La₂C₂S (space group No. 12) was studied in GGA-PBEsol, where its logarithmic average phonon frequency ω_log equals 17.2 meV, its London magnetic penetration depth of the defect-free crystal equals 58 nm, its coherence length ξ of the defect-free superconductor equals 163 nm, its spread of SC gap Δ(k) over the FS equals 55 % and its electron–phonon coupling constant times mean square phonon energy equals 1003 meV². Within GGA-PBEsol, TcSi (space group No. 221) is found to have a logarithmic average phonon frequency ω_log of 19.7 meV, a London magnetic penetration depth of the defect-free crystal of 30 nm, a coherence length ξ of the defect-free superconductor of 70 nm, a spread of SC gap Δ(k) over the FS of 73 % and an electron–phonon coupling constant times mean square phonon energy of 395 meV². Within GGA-PBEsol, YRh6Si3B (space group P-6m2) is found to have a logarithmic average phonon frequency ω_log of 21.1 meV and an electron–phonon coupling constant times mean square phonon energy of 193 meV². Sc₃AlN (space group No. 221) was studied in GGA-PBEsol, where its logarithmic average phonon frequency ω_log equals 30.4 meV and its electron–phonon coupling constant times mean square phonon energy equals 212 meV². Ba₂Al₂GeSi (space group No. 187) was studied in GGA-PBEsol, where its logarithmic average phonon frequency ω_log equals 7.0 meV, its London magnetic penetration depth of the defect-free crystal equals 87 nm, its coherence length ξ of the defect-free superconductor equals 36 nm, its spread of SC gap Δ(k) over the FS equals 32 % and its electron–phonon coupling constant times mean square phonon energy equals 163 meV². Within GGA-PBEsol, LuHfAu₄ (space group No. 123) is found to have a logarithmic average phonon frequency ω_log of 9.6 meV and an electron–phonon coupling constant times mean square phonon energy of 23 meV². Within GGA-PBEsol, Pa2O2N (space group P-3m1) is found to have a logarithmic average phonon frequency ω_log of 23.6 meV and an electron–phonon coupling constant times mean square phonon energy of 319 meV². Li2RhSi (space group F-43m) was studied in GGA-PBEsol, where its logarithmic average phonon frequency ω_log equals 19.1 meV, its London magnetic penetration depth of the defect-free crystal equals 33 nm, its coherence length ξ of the defect-free superconductor equals 1248 nm and its electron–phonon coupling constant times mean square phonon energy equals 323 meV².